TaS2, sheet, two layers, parallel, S over a hollow
functional: PBE+D3(BJ)
vacuum work function: 5.9 eV

TiSSe, freestanding sheet, two monolayers in the same orientation, selenium above sulfur
functional: vdW-DF-cx
vacuum work function: 5.6 eV

carbon, freestanding sheet, bilayer, parallel stacking, C over C
functional: rev-vdW-DF2
remark: doubtful
vacuum work function: 4.4 eV

zinc aluminum sulfide, freestanding sheet, 2L, θ = 180°, S atop Al
functional: LDA
remark: doubtful
vacuum work function: 3.4 eV

SnSTe, sheet, two layers, parallel, Te over S
functional: r2SCAN+D3(BJ)
remark: doubtful
vacuum work function: 5.7 eV

GeBi2Te4, sheet, two layers, parallel, Te over a deeper Te
functional: PBEsol
remark: doubtful
vacuum work function: 4.3 eV

B2CTe, sheet, two layers, parallel, B over B
functional: rev-vdW-DF2
remark: doubtful
vacuum work function: 3.2 eV

HfSTe, freestanding sheet, two monolayers in the same orientation, tellurium above sulfur
functional: PBE+D3(BJ)
remark: doubtful
vacuum work function: 4.8 eV

CoO2, sheet, two layers, parallel, O over O
functional: r2SCAN+rVV10
vacuum work function: 8.1 eV

PtTe, sheet, two layers, parallel, Te over Te
functional: r2SCAN
vacuum work function: 4.8 eV

manganese disulphide, freestanding sheet
functional: LDA
remark: not the ground state
vacuum work function: 6.0 eV

cobalt ditelluride, freestanding sheet
functional: rev-vdW-DF2
vacuum work function: 5.1 eV

InBiPBr, sheet, two layers, turned 180°, Bi over In
functional: LDA
remark: doubtful
vacuum work function: 5.5 eV

titanium(IV) selenide, freestanding sheet, bilayer, parallel stacking, Se over Se
functional: r2SCAN+D3(BJ)
remark: doubtful
vacuum work function: 5.4 eV

GeBi2SeTe3, sheet, two layers, parallel, Te over Se
functional: rev-vdW-DF2
remark: doubtful
vacuum work function: 4.5 eV

indium sesquitelluride, freestanding sheet, two monolayers stacked with a 180° twist, tellurium above tellurium
functional: rVV10
vacuum work function: 5.4 eV